Simulation summary

| Compound | Space group | System | Method | CBM depth below vacuum [eV] |
|---|---|---|---|---|
| CdHg2S3(1 0 0) surface | No. 119 | 4.1 Å thick film | optB88-vdW | 4.22 |